First-principles data

LaNi6Cu6 (space group C2/m), Au substituting for Ni (12-fold site), 1 in 12 by DFT-LDA => density of states N(E) averaged over approximately E_F ± 0.4 eV 0.768 states/eV per atom
tetragonal Ti-Ru-Rh compound Ti5Ru4Rh (space group P4/mmm), (1 1 0) surface plane, 6.5 Å film by HSE06 hybrid DFT (remark: doubtful: it includes the strain energy of another functional's geometry) => surface energy γ 2.7 J/m2
rhombohedral La-Pt-Al compound La2PtAl (space group R3m), (11-20) surface plane, 13.6 Å film by HSE06 hybrid DFT (remark: doubtful: it includes the strain energy of another functional's geometry) => surface energy γ 1.1 J/m2
monoclinic Zr4Mo4CN7 (space group Pm), neutral V_Zr (site 2 of 4), 32-atom cell, from the pure elements by HSE06 hybrid DFT (remark: doubtful: it includes the strain energy of another functional's geometry) => E_f 2.9 eV
orthorhombic GaAlBSb3 (space group Imm2) by DFT (PBEsol) => bulk modulus 64 GPa
monoclinic Fe-Pt-Ni compound Fe3Pt4Ni2 (space group C2/m), (1 0 0) surface plane, 11.8 Å film by DFT (PBEsol) => calculated band gap 0.0 eV
orthorhombic cadmium zinc sulfide (Cd4Zn3S7) (space group Imm2), As_S (site 4 of 7), 1 in 14 by HSE06 hybrid DFT => ΔE_sub 2.7 eV
rhombohedral Ba-Sr-Mg-Pd compound BaSrMgPd (space group R3m), (11-20) surface plane, 6.9 Å film by r2SCAN meta-GGA => surface energy γ 0.5 J/m2
Cr2TiO4 (space group C2/c), neutral O vacancy, 28-atom cell by HSE06 hybrid DFT => mean radial displacement of the defect's first coordination shell (positive outward) -0.089 angstrom, maximum displacement of a host atom from its unrelaxed position 0.126 angstrom
tetragonal barium copper chromium arsenide (BaCuCrAs2) (space group I-4m2), neutral Cr_As, 25-atom cell by PBEsol+DMFT => largest screened d-shell local moment in the paramagnetic phase 4.576 μ_B, max. d-shell μ_inst 4.627 μ_B
monoclinic cesium gold selenide (CsAuSe3) (space group C2/c), (0 1 0) surface plane, 13.1 Å film by r2SCAN meta-GGA => surface energy γ 0.2 J/m2
MnCr2O8 (space group P-3), sheet, 2 layers by DFT-LDA => ionization energy 8.5 eV
tetragonal Ta-Co compound TaCo3 (space group I4/mmm), (1 0 0) surface plane, 5.4 Å film by DFT (PBEsol) => net spin moment 0.6 μ_B/atom
tetragonal Ta-Ni-Al compound TaNi4Al5 (space group P4/mmm), (1 0 1) surface plane, 11.2 Å film by r2SCAN meta-GGA => mean NN distance 2.462 angstrom, geometric slab thickness excluding atomic radii 10.43 angstrom, closest atom–atom distance 2.350 angstrom
tetragonal Mg-Er compound MgEr2 (space group I4/mmm), (0 0 1) surface plane, 6.6 Å film by PBEsol+SOC => density of states N(E) averaged over approximately E_F ± 0.2 eV 5.298 states/eV per atom, max. atomic spin moment m_s 2.171 μ_B, largest magnitude of the atomic orbital moment μ_L 3.251 μ_B
hexagonal Mg-Rh-Bi compound Mg6RhBi2 (space group P-62m), (10-10) surface plane, 21.1 Å film by r2SCAN meta-GGA => surface energy γ 0.4 J/m2
tetragonal Zr-Ru-Pd compound Zr4RuPd (space group P4/mmm), neutral V_Zr (13-fold site), 24-atom cell by r2SCAN meta-GGA => density of states N(E) averaged over approximately E_F ± 0.4 eV 0.956 states/eV per atom
tetragonal Pb3Sn2SeTe4 (space group I4/mmm) by r2SCAN meta-GGA => cell volume per atom 33 Å³ per atom
stibnite (antimony sulfide), Mn_Sb (5-fold site), 1 in 16 by B3PW91 => calculated occupied-unoccupied gap 1.198 eV, cell spin magnetic moment 4 μ_B, max. atomic spin moment m_s 3.849 μ_B
orthorhombic Pt-Ga-Al compound PtGaAl4 (space group Fddd) by HSE06 hybrid DFT (remark: doubtful) => density of states N(E) averaged over approximately E_F ± 0.4 eV 0.215 states/eV per atom
SiGe (space group P-4m2), As substituting for Ge (next to 4 Si), 1 in 32 by optB88-vdW => calculated largest energy gap near the Fermi level 0.355 eV, calculated occupied-unoccupied gap 0.000 eV [expt.: Si0.5Ge0.5 (alloy, amorphous): optical gap = 1.43 eV (film, hydrogenated a-Si,Ge:H, about 50 at.% Ge, magnetron sputtered, Tauc plot)]
tetragonal Zn5S4Se (space group I-4m2), (1 0 0) surface plane, 7.7 Å film by vdW-DF2 => ionization energy 6.2 eV
tetragonal Al4P2AsSb (space group I-4), neutral V_P (site 1 of 2), 40-atom cell by PBEsol0 (remark: doubtful: the moment doesn't fit the electron count, so bands are partly filled on this k-mesh) => calculated largest energy gap near the Fermi level 0.622 eV, calculated occupied-unoccupied gap 0.000 eV, cell spin magnetic moment 0.750 μ_B, max. atomic spin moment m_s 0.037 μ_B
ZrPt2S2Se4 (space group Cm), sheet, 1 layer by r²SCAN+D3(BJ) => cleaving energy 0.4 J/m2